Si(110)/SiO2 interface, Si dangling bond (backed by three Si, a centre of the Pb family) near the interface, 0.9 Å into the Si from interface 1, total charge 0, reaction: Si• + NH3 → Si-NH2 + H by r2SCAN+rVV10 (remark: one path at one site in one model; the released atom ends up bonded, not free; an end point may not be fully relaxed; more than one step, with one saddle converged; not checked against measurements) → energy of the transition state with respect to the neutral dangling bond plus free NH3 0.73 eV
Si dangling bond back-bonded to two Si and one O near the HfO2/Si(001) interface, 0.6 Å into the Si from interface 2, the lower (001) face of Si against HfO2, total charge 0, reaction: Si• + NH3 → Si-NH2 + H by r²SCAN (remark: one path at one site in one model; the bonds that change differ from those named; the released atom ends up bonded, not free; not checked against measurements) → energy of the transition state with respect to the neutral dangling bond plus free NH3 0.21 eV, energy of the reaction-path end point relative to the neutral dangling bond and NH3 at infinite separation -0.33 eV
threefold-coordinated Si atom with one dangling bond and three O neighbours, near the interface between SiO2 and Si0.75Ge0.25(110) strained to the Si lattice, 4.3 Å into the amorphous SiO2 from interface 2, total charge 0, reaction: Si• + NH3 → Si-NH2 + H by r²SCAN (remark: one path at one site in one model; the bonds that change differ from those named; an end point may not be fully relaxed; not checked against measurements) → energy of the transition state with respect to the neutral dangling bond plus free NH3 0.10 eV
three-coordinated Si defect (2 × N, 1 × O neighbors) near the interface of Si(001) with Si2N2O, 3.4 Å into the amorphous Si2N2O from interface 2, total charge 0, reaction: Si• + NH3 → Si-NH2 + H by HISS (remark: one path at one site in one model; the bonds that change differ from those named; the released atom ends up bonded, not free; an end point may not be fully relaxed; not checked against measurements) → energy of the transition state with respect to the neutral dangling bond plus free NH3 1.83 eV